{"compound": "MgSi (magnesium silicide)", "space_group": "P-1", "system": "(010) facet, 11.5 Å film", "method": "BLYP", "density of states N(E) averaged over approximately E_F ± 0.2 eV [states/eV per atom]": 0.247}
{"compound": "NiFe intermetallic", "space_group": "Pmma", "system": "(001) facet, 17.2 Å film", "method": "PBEsol", "work function [eV]": 4.62}
{"compound": "Al4P3As", "space_group": "Amm2", "system": "under -1.2% of biaxial strain in the (001) plane", "method": "PBEsol", "calculated largest eigenvalue gap in the neighborhood of the Fermi level [eV]": 1.048, "calculated energy gap between occupied and unoccupied states [eV]": 1.048}
{"compound": "molysite (iron(III) chloride)", "space_group": "R-3", "system": "nanosheet, 1 layer", "method": "r2SCAN+rVV10", "remark": "not the ground state", "calculated VBM–CBM gap [eV]": 1.34}